{"compound": "full-Heusler Pd2MnSn", "system": "point defect V_Mn (q = 0), Mn-rich", "method": "DFT (r2SCAN)", "ΔE_f [eV]": 1.11}
{"compound": "monoclinic AgV4O10", "space_group": "No. 8", "system": "point defect v_O (q = 0), O-rich", "method": "DFT (r2SCAN)", "ΔE_f [eV]": 2.31}
{"compound": "monoclinic AlNbO4", "space_group": "No. 12", "system": "point defect V_O (q = 0), O-rich", "method": "hybrid DFT (HSE06)", "ΔE_f [eV]": 5.83}
{"compound": "Lu2Ru2O7", "space_group": "Fd-3m", "system": "neutral O vacancy, O-rich", "method": "r2SCAN+U", "ΔE_f [eV]": 3.69}